GeBi4Te7 (space group P-3m1, #164), under biaxial strain of +1% in the (0001) plane | rev-vdW-DF2 | volume: 33.6 Å³ per atom
HfNb3Si4 (space group Pmmm), at 8 GPa | PBEsol | volume: 15.1 Å³ per atom